Computed values

| Crystal | Symmetry | Method | Remark | net magnetic moment μ [μB/atom] |
|---|---|---|---|---|
| GeTa2SbS4 | P-3m1 | vdW-DF3-opt2 | - | 0.0 |
| delafossite CuInO2 | - | r²SCAN+U | - | 0.0 |
| YZr2N3 | #164 | r2SCAN | - | 0.0 |
| TiCdAl38Sb40 | #160 | r²SCAN+rVV10 | the magnetic order is undecided | 0.0 |
| Pa3SnN4 | #123 | r2SCAN | - | 0.0 |
| CdIn3AsSe4 | R3m | r²SCAN+rVV10 | - | 0.0 |
| CaCu4Si3 | #123 | r2SCAN | - | 0.0 |
| In2NbS2 | #187 | r²SCAN+rVV10 | - | 0.0 |
| La2InN3 | #15 | r²SCANh | - | 0.0 |
| beta-ZrNBr | - | r2SCAN | - | 0.0 |
| TlSn2AsTe2 | #164 | r²SCAN+rVV10 | - | 0.0 |
| Hf3V4N8 | P63/mmc | r2SCAN | - | 0.0 |